First-principles data

| formula | space group | system | theory | remark | result |
|---|---|---|---|---|---|
| m-hafnium oxide | - | niobium–strontium complex (NbHf–SrHf), charge -1, atom: O with 1 Nb at 1.87 Å, 1 Hf at 2.11 Å and 1 Sr at 2.47 Å, 1.9 Å from the defect | HSE06 ΔSCF on r2SCAN geometries | such values missed their lab check | O 1s core-level shift relative to the same site in the perfect crystal -0.07 eV; ΔEB(O 1s) relative to the perfect-crystal O site average -0.33 eV |
| zinc-blende SiGe | F-43m | interstitial H next to interstitial O, an ordered alloy, net spin 0 μB at charge +1 and 1 μB at charge 0, in a metastable form at charge 0 | HISS | one charge is never the lowest (negative U); one charge would lose its carrier to a band; depends on the cell's size | ΔQ (+1/0) 0.67 amu^½ Å; maximum atomic displacement between charge states +1 and 0 0.04 angstrom |
| 4H-silicon carbide | P6_3mc, hexagonal | scandium–vacancy complex (ScSi–VSi), at the h site of Si and the k site of Si, spin moment 3 μB in charge state -2 and 2 μB in charge state -3 | DD-r2SCAN | the same atoms are lower as another defect; the spin is unsure; the pair isn't bound at some charges; such values missed their lab check | ΔE_rel at q = -2, initial geometry q = -3 0.36 eV; mean number of phonons emitted (Huang–Rhys factor) on relaxing in charge state -2 from the charge -3 geometry 9.0; effective mode energy in charge state -2, one-dimensional -2/-3 configuration coordinate 32 meV; ΔE_rel at q = -3, initial geometry q = -2 0.42 eV; mean number of phonons emitted (Huang–Rhys factor) on relaxing in charge state -3 from the charge -2 geometry 11; effective mode energy in charge state -3, one-dimensional -2/-3 configuration coordinate 34 meV |
| reaction Al(Me-amd)(CH3)2* → Al(Me-amd)(CH3)* + CH3* on Al/Cu-terminated θ-CuAl2(101) | - | Me-amd: N,N'-dimethylacetamidinate | harmonic transition-state theory on rev-vdW-DF2 | this method missed its lab check on barriers | log10 of the forward rate constant in s⁻¹ at 200 °C 10.0; log10 of the forward rate constant in s⁻¹ at 300 °C 10.5; log10 of the forward rate constant in s⁻¹ at 400 °C 10.8; log₁₀(k_−1/s⁻¹), reverse step, per site with θ = 1 for each reacting adsorbate, T = 300 °C 7.8; base-10 logarithm of the reactive sticking coefficient at 300 °C 0.0 |